Calculations on CdSnO₃ (R32, no. 155) with vdW-DF-cx yield an electron effective mass m* of 0.14 m0.
With GGA-PBEsol, we obtain for Al2Ga2SiO8 (C2/m) an electron effective mass m* of 0.38 m0.
With LAK, we obtain for alpha-SnSe (Pnma, no. 62) (+1.5% uniaxial strain parallel to [100]) (remark: doubtful: the k-points may have missed a band edge, or a crossing of bands) an electron effective mass m* of 0.23 m0.
With GGA-PBE, we obtain for Al₄P₃As (Amm2, no. 38) (at the lattice parameters of Ga₄P₃As) an electron effective mass m* of 0.31 m0.
With PBE+D3(BJ), we obtain for ScB5N6 (R32) an electron effective mass m* of 0.69 m0.
With AM05, we obtain for MgZn4O5 (Cm) (-1% biaxial strain in the (100) plane) an electron effective mass m* of 0.19 m0.
Calculations on Li₄PH (I4₁/a, no. 88) with GGA-PBEsol yield an electron effective mass m* of 0.33 m0.
With DFT-LDA, we obtain for Ca₂AlTaO₆ (I4/m, no. 87) (at 8 GPa) an electron effective mass m* of 1.24 m0.